DFT results

With LAK, we obtain for tetragonal Cr2La2O3S2 [I4/mmm] (remark: not the ground state) an electronic DOS in a window of about ±0.2 eV centered on the Fermi energy of 0.204 states/eV per atom, a spin polarization near the Fermi level of 99.71 % and a maximum site-projected spin moment of 3.672 μB.
With GGA-PBEsol, we obtain for monoclinic AuNa4Br2Cl [P2/m] an atomic volume of 25.2 Å^3/atom.